Computed values

thermal ALD of Ru on Ru(10-15) from Ru(EtCp)2, then O3, doses: 10 Pa for 2 s then 100 Pa for 10 s, with 5 s purges by a mean-field microkinetic model on rev-vdW-DF2 (worse than guessing on published processes) (remark: this model missed its lab check; every site acts as a step edge in the model; the precursor already loosens a ligand as it lands; the model has no sink for the precursor's carbon, so any that stays limits growth; saturation is unsure, as dense layers rebuild the surface; self-limited growth) -> net growth per cycle of ruthenium at a deposition temperature of 200 °C 1.5 atoms/nm², net growth per cycle of ruthenium at a deposition temperature of 300 °C 1.6 atoms/nm², net growth per cycle of ruthenium at a deposition temperature of 400 °C 1.9 atoms/nm²
thermal ALD of RuSi on Ru/Si-terminated CsCl-type RuSi(110) from Ru(Me-amd)2(CO)2, then Si3H8, doses: 10 Pa for 2 s then 100 Pa for 10 s, with 5 s purges, Me-amd: N,N'-dimethylacetamidinate by a mean-field microkinetic model on r²SCAN+rVV10//rev-vdW-DF2 (worse than guessing on published processes) (remark: this model missed its lab check; growth from the precursor alone may be false; the model has no sink for the precursor's carbon, so any that stays limits growth; no growth of RuSi, with solid Si3N4 favoured; that may be false, as this functional puts deposition too far uphill) -> net growth per cycle of ruthenium at a deposition temperature of 200 °C 0.00 atoms/nm², net growth per cycle of silicon at a deposition temperature of 200 °C 0.00 atoms/nm²